OH-terminated α-cristobalite SiO₂(101) with 4.9 single Si-OH groups per nm², band of the Si-O stretch of O bonded to Mo and Si (mixed with the bend of OH bonded to Si; one mode per cell) at the reacting site before the step O-Mo(NMe2)3* → O-MoH(NMe2)2* + MeN=CH2 (earlier: Mo(NMe2)4 binds at O-H and loses NMe2 as HNMe2), cell area 1.6 nm² | GGA-PBEsol | mean length of the bonds involved in the stretch: 1.607 Å